Simulation summary

| Formula | Symmetry | System | Method | Remark | Binding energy (positive if they attract) [eV] |
|---|---|---|---|---|---|
| NiSi | Pnma, #62 | defect pair formed by two off-centre N-on-Ni substitutionals, MnP structure type, 96-site cell, pair separation 5.44 Å (site separation 4.08 Å), no common host neighbour, each N with 3 Si and 1 Ni neighbours | r²SCAN | not checked against measurements; may include binding to the vacancy beside N; the interaction reaches far, so further shells and periodic images may matter | 0.099 |
| Co | Fm-3m, #225 | Ru_Co-O_i pair, 2.03 Å pair in a 108-site cell, 4 host atoms common to both first shells, O–Co coordination number 5 | RPBE on rescaled r²SCAN geometries | not checked against measurements | -0.195 |
| Ru | P6_3/mmc, #194 | interstitial carbon atom paired with a substitutional phosphorus atom on the ruthenium site, 3.48 Å pair in a 96-site cell, 3 host atoms common to both first shells, C–Ru coordination number 6 | RPBE on rescaled r²SCAN geometries | not checked against measurements; the interaction reaches far, so further shells and periodic images may matter | 0.080 |
| Al | Fm-3m, #225 | pair of hydrogen interstitials, pair at 4.00 Å in a cell of 108 lattice sites, no bridging host atoms, 4 Al in the first shell of each H | PBEsol on rescaled r²SCAN geometries | not checked against measurements | -0.003 |